{"compound": "Sb2SiSe4", "space_group": "R3m", "method": "HSE06", "calculated band gap [eV]": 0.1}
{"compound": "LaCoSb2", "space_group": "P4/nmm", "system": "(100) surface", "method": "r2SCAN", "surface energy [J/m²]": 0.9}
{"compound": "Sn2GeSi", "space_group": "I-42d", "system": "interstitial N", "method": "r2SCAN, against HSE06's band edges", "defect's acceptor level, above the valence-band top [eV]": 0.45, "defect's deepest level, from the nearer band edge [eV]": 0.14}
{"compound": "calcium zinc arsenide Ca2ZnAs2", "space_group": "Ibam", "method": "HSE06", "calculated least direct gap [eV]": 1.33, "calculated band gap with spin-orbit coupling [eV]": 0.84}